Simulation summary

| formula | system | method | remark | segregation energy ΔE<sub>seg</sub> from a bulk Rh substitutional site (negative if bound) [eV] |
|---|---|---|---|---|
| P solute atom at the [1-10]-axis Σ11 symmetric tilt CSL boundary on the (113) plane of fcc Rh | best interstitial site found, one segregated atom per 0.84 nm² of boundary plane | r²SCAN | this method missed its lab check | -0.78 |